Calculated properties

| Formula | Space group | Case | Theory | Remark | Result |
|---|---|---|---|---|---|
| InGaZnO4 in a low-density amorphous state at 4.75 g/cm³ | - | O atom (bonded to 1 Ga and 2 Zn; 2.73 Å from the defect) at an O vacancy (charge 0; the missing O was bonded to 2 In and 1 Ga; nearest metals Ga at 1.4 Å, In at 1.7 Å, In at 2.3 Å, Ga at 3.3 Å and Zn at 3.8 Å) | r2SCAN | not checked against measurements; a learned potential made the glass; with the core hole its sign may differ | O 1s binding energy shift in the initial-state approximation, relative to the O mean in the pristine film -0.07 eV; initial-state O 1s core-level binding energy shift relative to the same atom in the defect-free structure 0.10 eV |
| baddeleyite-type hafnium dioxide | - | silicon-nitrogen pair (Si_{Hf}–N_{i}), charge +1, atom: Si with 3 O at 1.62 to 1.65 Å and 1 N at 1.80 Å, part of the defect | r2SCAN | - | ground-state Bader charge of Si 3.14 e |
| α-cristobalite SiO2(101) with 4.9 single silanols per nm² | - | band of the torsion of NH2 bonded to Hf (mixed with the motion of the slab's own bonds; one mode per cell) at the reacting site after the step O-HfCl3* + NH3 → O-HfCl2(NH2)* + HCl (earlier: HfCl4 binds at O-H and loses Cl as HCl), 1.6 nm² cell | rev-vdW-DF2 | such values missed their lab check in r2SCAN+rVV10; the product may have lower forms; less sure, as it couples to atoms that were held | band position (harmonic approximation) 416 cm⁻¹ |
| W in place of one Cu atom 3.6 Å below the Cu(100) surface | - | - | BEEF-vdW on rescaled rev-vdW-DF2 geometries | the same calculation in rev-vdW-DF2 missed its lab check on pure metals | reaction energy ΔE for host + W(s) → W-substituted host + Cu(s) 2.22 eV; seg. energy (ref. like site at depth 5.4 Å, negative favors this site) 0.09 eV |
| cubic aluminium | Fm-3m, No. 225 | uniaxial deformation normal to the (100) planes, Poisson effect suppressed | RPBE | - | tensile Cauchy stress σ at a strain of 18% 10.1 GPa; tensile Cauchy stress σ at a strain of 21% 10.7 GPa |
| Si0.5Ge0.5(100)-2×1 capped with one F per dimer atom | - | etch step (*Ge)GeF3 + H(g) → *Ge• + GeHF3(g) (H• breaking the last Ge-Ge back bond; once the site has reacted with 2 F2), 1.22 nm^2 surface supercell | r2SCAN+rVV10 | not checked against measurements; one random arrangement of the alloy | energy of the separated products relative to the separated reactants -1.17 eV |
| amorphous Si28B6P4O75 (BPSG, 3 B : 2 P : 14 Si) | - | reaction Si-O + H2O → Si-OH + H-O of one molecule with one Si-O bond, single typical site: bond length 1.61 Å, Si under attack with 4 O neighbors, departing O with 2 Si neighbors and a bond angle of 144° | r2SCAN+rVV10 | the glass is a bond-switching model; other bonds change too | zero-point shift in the energy of the molecular precursor state at the bond (free gas and empty glass as reference) 0.13 eV |
| Bi(NH2)⁺ + NH2⁻ channel in the electron-impact ion-pair dissociation of gas-phase Bi(NH2)2 | - | - | r2SCAN-D4//ωB97X-D3(BJ) | not checked against measurements | thermochemical threshold at 0 K 8.72 eV |
| cyclo[C(CH2CH3)CH2CH2CH2CH2]* -> cyclo[C(CH2CH3)CH2CH2CH2CH]* + H* on Si-terminated CoSi2(111) | - | - | optB88-vdW//rev-vdW-DF2 | not checked against measurements | reaction energy with each species adsorbed separately 0.31 eV |
| bare platinum(111) | - | MoCl5 adsorbed, cell footprint 1.07 nm², gas pressure set to 10 Pa | transition-state theory on rev-vdW-DF2//r2SCAN+rVV10 | this method missed its lab check on desorption; includes a change of the surface's moments; its electronic state is in doubt | log10 of the equilibrium fractional coverage of the molecular (non-dissociated) precursor state at 250 °C, ignoring its reactions 0.0 |
| bare ruthenium(0001) | - | trihydrido(trimethylamine)aluminium adsorbed, simulation cell cross-section 1.01 nm² | transition-state theory on rev-vdW-DF2//r2SCAN+rVV10 | this method missed its lab check on desorption | Arrhenius parameter Ea of molecular desorption at 250 °C 3.99 eV; log10 of the rate coefficient for molecular desorption in s⁻¹ at 150 °C -30.0; log10 of the rate coefficient for molecular desorption in s⁻¹ at 250 °C -20.9; log10 of the rate coefficient for molecular desorption in s⁻¹ at 350 °C -14.8; log10 of the rate coefficient for molecular desorption in s⁻¹ at 450 °C -10.3 |
| zinc monoxide | - | oxygen-site phosphorus (PO) | r2SCAN | this charge state isn't settled | shortest P–Zn bond length, q = -1 2.18 Å; distance of the P atom from the lattice site, charge -1 0.04 Å |
| 4H-SiC (space group P6₃mc) in which Bi replaces 2.08% of the C atoms (1.0×10²¹ cm⁻³) | - | r2SCAN cell dimensions of the dopant-free crystal, periodic neutral dopants, h site 4-fold coordinated by Si, local point group 3m, spin-orbit effects excluded | HSE06 on r2SCAN geometries | not checked against measurements; another form is close in energy, and other methods may prefer it | rigid-band Fermi level above the CBM of the pristine host at the same electron density 0.329 eV; Fermi-level DOS of the undoped crystal in the rigid-band approximation (RBA) at the same electron density n 6.5e+21 per eV per cm³ |
| isolated neutral O–Cl atom pair | - | lowest state found, referenced to the free atoms | scalar-relativistic CCSD(T) | not checked against measurements | potential energy of interaction with the atoms 1.4 Å apart -2.058 eV |
| otherwise H-saturated Si(110) surface | - | band of the bend of SiH bonded to Ge and two Si (2 modes per cell) at the reacting site before the step SiH2Cl2(g) → SiH2Cl* + Cl* (at two bonded surface atoms (bare Ge and bare Ge)), supercell cross-section 1.3 nm² | PBEsol | not checked against measurements; rough, from few k-points | IIR per cell (in-plane, x + y) 450 km/mol |
| oxygen vacancy near the a-HfO2/a-SiO2 interface | - | 0.8 Å into the amorphous SiO2 from interface 1, total charge 0, reaction: the O vacancy + H2 → 2 H on its cations | r2SCAN | one path at one site in one model; the bonds that change differ from those named; may include a change elsewhere in the stack; not checked against measurements | energy of the initial state with respect to the neutral site plus free H2 0.02 eV; saddle-point energy relative to the neutral site and H2 at infinite separation 2.72 eV; final-state energy, EFS, with the bare neutral site and H2 in the gas phase as the energy zero 0.84 eV |